formula; system; method; remark; infrared intensity (per cell, field normal to the surface) [km/mol]
a-SiO2 surface at a coverage of 4.1 OH/nm²; "band of the rock of CH3 bonded to Si (the highest in wavenumber of 3 such; 2 modes per cell) at the reacting site after the step O-H* + O-SiMe2(NMe2)* → (O)2SiMe2* + HNMe2 (earlier: SiMe2(NMe2)2 binds at O-H and loses NMe2 as HNMe2), 1.5 nm² surface cell"; GGA-PBEsol; "not checked against measurements; one small patch, and a learned potential made the glass; the product may have lower forms"; 4.3
Cl-terminated Si(110); band of the Si-Cl stretch of Cl bonded to Si (one mode per cell) at the reacting site before the step SiCl2(g) + Cl* → SiCl3* (at a surface Si atom), 1.3 nm² surface cell; r2SCAN+rVV10; "not checked against measurements; this method's intensities are noisy on Si and Ge, and weak ones by twofold or more"; 6.8